Simulation summary

* Mg3Nb2O8 (space group C2/m), -1.5% [001] uniaxial strain: MACE-MPA-0 (machine-learned potential) (remark: without LO-TO splitting) highest Γ-point phonon frequency 798 cm-1
* RbBiTe2 (space group R-3m): PBEsol E_f -0.6 eV atom⁻¹
* Y6Ge2Te3Se (space group C2): PBEsol E_f -1.4 eV atom⁻¹
* RhIn2 (space group I4/mcm): N12 calculated energy gap 0.0 eV
* CdBi2HfO6 (space group R3): r²SCAN+D3(BJ)-ATM lowest zone-centre optic mode frequency (negative when imaginary) 74.92 cm-1, mean electronic dielectric constant ε∞ 5.378, zero-frequency electronic refractive index (directional average) 2.319, optical birefringence (extraordinary minus ordinary) -0.094
* SnBr2I2 (space group C2/c), under 1.5 GPa pressure: r²SCAN+D3(BJ) calculated energy gap 2.2 eV
* Mg4SiSn (space group P4/mmm): rMS-RPBEl E_f -0.2 eV atom⁻¹
* Pt3Ni2Cd (space group P4/mmm): PBEsol mean atomic volume 14 Å³/atom
* WTiMo2Te8 (space group Pmm2), under 2 GPa pressure: r²SCAN+rVV10 maximum distance from W to its first-shell neighbors 2.719 angstrom, dilatation ΔV/V -4.973 %
* Rh3PdGa2 (space group P-3m1): LDA calculated energy gap 0.0 eV
* HfZrTaCu (space group I4/mmm): r2SCAN mean atomic volume 19 Å³/atom
* TaTi2C3 (space group P-6m2): r2SCAN calculated energy gap 0.0 eV